Simulation summary

At the RPBE-D3//r²SCAN+rVV10 level, adsorbed N on the (2×1)-reconstructed Ge(100) surface with each dimer atom capped by one H (coverage 0.78 per nm², reacted: NH (with H from the surface, on Ge)) (remark: not checked against measurements; other products may be lower) shows a reactive adsorption energy from the gas (negative if exothermic) of -3.90 eV.

According to r²SCAN+rVV10, atomic H adsorbed on Si(111), with one CH3 on each top Si atom (coverage 0.87 per nm², reacted: CH4 (with CH3 from the surface, unbound)) (remark: not checked against measurements; other products may be lower) has a reactive adsorption energy from the gas (negative if exothermic) of -1.66 eV.

According to vdW-DF2, HCl adsorbed on bare TiN(100) (coverage 0.86 per nm², reacted: split into Cl (on Ti) and H (on Ti), 1 Cl-H bond opened) (remark: the same calculation in r2SCAN+rVV10 missed its lab check) has a reactive adsorption energy from the gas (negative if exothermic) of -1.69 eV.

At the vdW-DF2 level, WOCl4 adsorbed on bare W(110) (coverage 0.88 per nm², reacted: split into WOCl (on W) and 3 × Cl (on W), 3 W-Cl bonds opened) (remark: the same calculation in r2SCAN+rVV10 missed its lab check; other products may be lower) shows a reactive adsorption energy from the gas (negative if exothermic) of -5.59 eV.

At the r²SCAN+rVV10 level, SiMeCl3 adsorbed on Ir(111), with a quarter layer of O in fcc hollows (2×2) (coverage 0.98 per nm², reacted: split into SiCH3Cl2 (on Ir and O) and Cl (on Ir), 1 Si-Cl bond opened) (remark: not checked against measurements; other products may be lower) shows a reactive adsorption energy from the gas (negative if exothermic) of -2.11 eV.

At the r²SCAN+rVV10 level, adsorbed SiI4 on amorphous Al2O3 at an OH coverage of 7.2 groups per nm² (coverage 0.90 per nm², reacted: split into SiI3 (on O) and I (unbound), 1 I-Si bond opened) (remark: not checked against measurements; one small patch, and a learned potential made the glass; the surface is metastable, as it has a lower form; other products may be lower) shows a reactive adsorption energy from the gas (negative if exothermic) of -1.75 eV.

According to r²SCAN+rVV10, atomic Cl adsorbed on amorphous SiO2 with 4.1 Si-CH3 per nm² (coverage 0.69 per nm², reacted: on 1 Si, CH3 came loose from the slab, and in the surface 1 Si-C bond opened) (remark: not checked against measurements; one small patch, and a learned potential made the glass; other products may be lower) has a reactive adsorption energy from the gas (negative if exothermic) of -1.25 eV.

At the vdW-DF2 level, AlMe3 adsorbed on Ru(0001), with a quarter layer of O in hcp hollows (2×2) (coverage 0.99 per nm², reacted: split into AlC2H6 (on O and Ru) and CH3 (on Ru), 1 Al-C bond opened) (remark: not checked against measurements; counts from the monomer, though the vapour can be largely dimers; other products may be lower) shows a reactive adsorption energy from the gas (negative if exothermic) of -1.10 eV.

According to r²SCAN+rVV10, Pt(MeCp)Me3 adsorbed on bare RuAl(110) (coverage 1.00 per nm², reacted: split into PtC8H12 (on Al and Ru), CH3 (on Al and Ru) and H (on Ru), 4 Pt-C and 1 C-H bonds opened) (remark: this method missed its lab check; other products may be lower) has a reactive adsorption energy from the gas (negative if exothermic) of -3.38 eV.

According to HSE06-D3//r²SCAN+rVV10, SiH2I2 on hydroxylated anatase TiO2(001) with 4.7 terminal OH per nm² (coverage 0.78 per nm², reacted: split into SiH2I (on O) and I (on Ti), 1 I-Si bond opened) (remark: not checked against measurements; the real surface's reconstruction is left out; other products may be lower) has a reactive adsorption energy from the gas (negative if exothermic) of -1.40 eV.

According to vdW-DF2, adsorbed NF3 on the distorted bare c-TaN(100) surface (coverage 0.65 per nm², reacted: split into N (on Ta) and 3 × F (on Ta), 3 F-N bonds opened) (remark: the same calculation in r2SCAN+rVV10 missed its lab check; the slab relaxes otherwise than in r2SCAN+rVV10; the thin slab distorts; the surface is metastable, as it has a lower form) has a reactive adsorption energy from the gas (negative if exothermic) of -17.20 eV.

According to r²SCAN+rVV10, EtSH adsorbed on hydroxylated monoclinic ZrO2(-111), with 4.5 bridging OH per nm² (coverage 0.75 per nm², reacted: split into C2H5S (on Zr) and H (on O), 1 S-H bond opened) (remark: not checked against measurements; other products may be lower) has a reactive adsorption energy from the gas (negative if exothermic) of -1.35 eV.

According to r²SCAN+rVV10, HBr on Mo(110) with one threefold-hollow O per two surface Mo atoms in a (2×1) arrangement (coverage 0.89 per nm², reacted: split into Br (on Mo) and H (on Mo), 1 Br-H bond opened) (remark: not checked against measurements) has a reactive adsorption energy from the gas (negative if exothermic) of -2.29 eV.

At the r²SCAN+rVV10 level, XeF2 adsorbed on β-Si3N4(0001) with 6.0 NH2 and 6.0 NH per nm² (coverage 0.67 per nm², reacted: split into Xe (unbound), F (unbound) and F (on Si), 2 Xe-F bonds opened) (remark: not checked against measurements) shows a reactive adsorption energy from the gas (negative if exothermic) of -2.99 eV.

At the rev-vdW-DF2//r²SCAN+rVV10 level, COS adsorbed on hydroxylated monoclinic HfO2(-111), with 2.3 terminal OH and 2.3 bridging OH per nm² (coverage 0.76 per nm², reacted: CHSO2 (with OH from the surface, on Hf)) (remark: not checked against measurements; other products may be lower) shows a reactive adsorption energy from the gas (negative if exothermic) of -0.62 eV.

At the vdW-DF2 level, atomic F adsorbed on H-covered Co(0001) (1 ML H in fcc sites) (coverage 1.19 per nm², reacted: HF (with H from the surface, unbound)) (remark: not checked against measurements; other products may be lower) shows a reactive adsorption energy from the gas (negative if exothermic) of -3.49 eV.